isolated Ag adatom at the A-type step (square microfacet) of Al(111)
functional: transition-state theory on r²SCAN+rVV10
remark: this method missed its lab check on barriers
step-down hop rate per path at 25 °C: 4.4e+09 s⁻¹
step-down hop rate per path at 100 °C: 1.4e+10 s⁻¹
step-down hop rate per path at 250 °C: 5.5e+10 s⁻¹

isolated Fe adatom at the A-type step (square microfacet) of Ag(111)
functional: transition-state theory on RPBE with r²SCAN+rVV10's prefactor
remark: the same calculation in r2SCAN+rVV10 missed its lab check on barriers
step-down hop rate per path at 25 °C: 73000 s⁻¹
step-down hop rate per path at 100 °C: 2.4e+06 s⁻¹
step-down hop rate per path at 250 °C: 1.3e+08 s⁻¹
step-down hop rate per path at 400 °C: 1.2e+09 s⁻¹

isolated Cr adatom at a close-packed step edge of Pt(100)
functional: transition-state theory on r²SCAN+rVV10
remark: this method missed its lab check on barriers
step-down hop rate per path at 25 °C: 7.6e-05 s⁻¹
step-down hop rate per path at 100 °C: 0.18 s⁻¹
step-down hop rate per path at 250 °C: 1200 s⁻¹
step-down hop rate per path at 400 °C: 170000 s⁻¹

isolated Hf adatom at the A-type step (square microfacet) of Cu(111)
functional: transition-state theory on PBEsol with r²SCAN+rVV10's prefactor
remark: the same calculation in r2SCAN+rVV10 missed its lab check on barriers; the adatom is metastable, as it's lower once it enters or rearranges the surface
step-down hop rate per path at 25 °C: 5.2e-07 s⁻¹
step-down hop rate per path at 100 °C: 0.0028 s⁻¹
step-down hop rate per path at 250 °C: 50 s⁻¹
step-down hop rate per path at 400 °C: 11000 s⁻¹

a single Fe adatom at a B step (with a triangular microfacet) of Pd(111)
functional: transition-state theory on PBEsol
remark: the same calculation in r2SCAN+rVV10 missed its lab check on barriers; the adatom is metastable, as it's lower once it enters or rearranges the surface
step-down hop rate per path at 25 °C: 0.043 s⁻¹
step-down hop rate per path at 100 °C: 26 s⁻¹
step-down hop rate per path at 250 °C: 39000 s⁻¹
step-down hop rate per path at 400 °C: 2.3e+06 s⁻¹

isolated Hf adatom at the A-type step (square microfacet) of Os(0001)
functional: transition-state theory on r²SCAN+rVV10
remark: this method missed its lab check on barriers; the program warned about an electronic state
step-down hop rate per path at 25 °C: 0.035 s⁻¹
step-down hop rate per path at 100 °C: 21 s⁻¹
step-down hop rate per path at 250 °C: 31000 s⁻¹
step-down hop rate per path at 400 °C: 1.7e+06 s⁻¹

isolated Nb adatom at the A-type step (square microfacet) of Ru(0001)
functional: transition-state theory on r²SCAN+rVV10 with PBEsol's prefactor
remark: this method missed its lab check on barriers; the slab's magnetism may be an artefact
step-down hop rate per path at 25 °C: 0.0012 s⁻¹
step-down hop rate per path at 100 °C: 1.4 s⁻¹
step-down hop rate per path at 250 °C: 4300 s⁻¹
step-down hop rate per path at 400 °C: 380000 s⁻¹

isolated Sb adatom at a close-packed step edge of V(110)
functional: transition-state theory on RPBE with PBEsol's prefactor
remark: the same calculation in r2SCAN+rVV10 missed its lab check on barriers; the program warned about an electronic state
step-down hop rate per path at 25 °C: 8.2e-06 s⁻¹
step-down hop rate per path at 100 °C: 0.026 s⁻¹
step-down hop rate per path at 250 °C: 250 s⁻¹
step-down hop rate per path at 400 °C: 41000 s⁻¹

isolated Ag adatom at the A-type step (square microfacet) of Au(111)
functional: transition-state theory on r²SCAN+rVV10
remark: this method missed its lab check on barriers
step-down hop rate per path at 25 °C: 4e+06 s⁻¹
step-down hop rate per path at 100 °C: 5.3e+07 s⁻¹
step-down hop rate per path at 250 °C: 1e+09 s⁻¹
step-down hop rate per path at 400 °C: 5.1e+09 s⁻¹

isolated Rh adatom at a close-packed step edge of Nb(110)
functional: transition-state theory on PBEsol
remark: the same calculation in r2SCAN+rVV10 missed its lab check on barriers
step-down hop rate per path at 25 °C: 2.7e-11 s⁻¹
step-down hop rate per path at 100 °C: 1e-06 s⁻¹
step-down hop rate per path at 250 °C: 0.17 s⁻¹
step-down hop rate per path at 400 °C: 130 s⁻¹

a single Ti adatom at an A step (with a square microfacet) of Rh(111)
functional: transition-state theory on PBEsol
remark: the same calculation in r2SCAN+rVV10 missed its lab check on barriers
step-down hop rate per path at 25 °C: 0.46 s⁻¹
step-down hop rate per path at 100 °C: 170 s⁻¹
step-down hop rate per path at 250 °C: 140000 s⁻¹
step-down hop rate per path at 400 °C: 5.8e+06 s⁻¹

isolated In adatom at a close-packed step edge of Ta(110)
functional: transition-state theory on r²SCAN+rVV10 with PBEsol's prefactor
remark: this method missed its lab check on barriers; the program warned about an electronic state; the slab's magnetism may be an artefact
step-down hop rate per path at 25 °C: 31 s⁻¹
step-down hop rate per path at 100 °C: 4400 s⁻¹
step-down hop rate per path at 250 °C: 1.2e+06 s⁻¹
step-down hop rate per path at 400 °C: 2.8e+07 s⁻¹